{"compound": "third transition state in the aqueous cleavage of the Si-N bond of Si(OH)F2-NHSiH3 (a cluster model of silicon nitride) by F⁻ with NH4⁺", "system": "3 further explicit waters, etchant at 1 mol/L, its parts already together, associative path; at this point: H transfer", "method": "B3LYP-D4/C-PCM", "Si(central)–N(leaving) bond length [Å]": 1.985, "modulus of the imaginary frequency ω_i [1/cm]": 730}